Computed values

[DFT-HSE06] fourfold-coordinated N adjacent to Nb and Si in HfO2 at Δμ(O) = −3.35 eV: thermal ionisation energy of the first trapped electron = 1.36 eV, optical trap depth E_opt for the first electron = 2.27 eV, U (correlation energy) = 0.231 eV, binding energy = 0.966 eV